Simulation summary

With r²SCAN+rVV10, we obtain for orthorhombic perovskite NaVF3 a ΔH_f of -3.05 eV atom⁻¹.